First-principles data

| Compound | Symmetry | Theory | Bulk modulus [GPa] |
|---|---|---|---|
| Mg4Hg2Se4TeS | Cm | PET-MAD-S 1.6 (machine-learned potential) | 46 |
| CoNi2Cu3Zn3Al3 | Cmm2 | SevenNet-0 (machine-learned potential) | 120 |
| W3SnS6Se2 | P3m1 | rVV10 | 54 |
| TiPb2O6 | P-31m | SevenNet-0 (machine-learned potential) | 128 |
| PdPtGeSi | Pmc21 | DFT (PBEsol) | 166 |
| Sc3GeTe2 | P-3m1 | DFT (PBEsol) | 71 |
| Mo2IrRh | Cmmm | DFT (PBEsol) | 319 |
| Zr2AuAg | Cmmm | PET-OMat-S (machine-learned potential) | 100 |
| ordered SrTe0.25S0.75 | Pm-3m | DFT (PBEsol) | 47 |
| RbZn2BO3Cl2 | R32 | DFT (PBEsol) | 33 |
| Pb2AlTaO6 | Fm-3m | DFT (PBEsol) | 188 |
| Rh3Cu2In | P4/mmm | PET-OMat-S (machine-learned potential) | 170 |